[r²SCAN] Cd2ZnMgTe2Se2 in Cm: average ε∞ = 6.405, zero-frequency electronic refractive index (directional average) = 2.531